Calculated properties

Within r²SCAN, Na3Ce2ScS6 (C2/m, monoclinic) is found to have a magnetic moment of 0.17 μB/atom.

Ti2CrNiIr2Ga2 (P-4m2, tetragonal) was studied in r²SCAN, where its atomic volume equals 13.8 Å³/atom.

Within r²SCAN, Sc2PdPt9 (P4/mmm, tetragonal) is found to have an atomic volume of 15.6 Å³/atom.

Y3Pt2Sn3 (Cmcm, orthorhombic) was studied in r²SCAN, where its elastic shear modulus equals 49.0 GPa, its E-modulus equals 126 GPa, its Poisson's ratio (μ) equals 0.29, its ρ equals 8.99 g/cm^3, its bulk modulus under hydrostatic loading equals 99.6 GPa and its universal anisotropy index (5G_V/GR + KV/KR − 6) equals 0.14.

Within r²SCAN, Hf6FeSn2 (P-62m) is found to have a normalized volume derivative of the magnetic moment, (V/M)(dM/dV) of 3.57 and a bulk modulus under hydrostatic loading of 123 GPa.

Sc3I7Br (P3m1) was studied in r2SCAN+rVV10, where its average atomic basin volume of scandium from Bader analysis equals 11.8 Å³, its average atomic basin volume of iodine from Bader analysis equals 45.3 Å³ and its average atomic basin volume of bromine from Bader analysis equals 36.0 Å³.

Within HSE, Mg2SiSe4 (I-42m, tetragonal) is found to have a calculated Eg (direct) of 3.96 eV and a calculated electronic band gap Eg with SOC included of 3.74 eV.

Within r²SCAN, Sr2PdCu6Si (R-3m, rhombohedral) is found to have an ε2 at 3 eV excluding the intraband (Drude) term of 6.7 and an ε2 at 5 eV excluding the intraband (Drude) term of 4.5.